Computed values

HSE06 run on Pb2Sn6Se5S3 [#8] (remark: doubtful: it includes the strain energy of another functional's geometry) finished: formation energy referenced to the Pm phases of PbSn3S4 and PbSn3Se4 = 6.335 meV/atom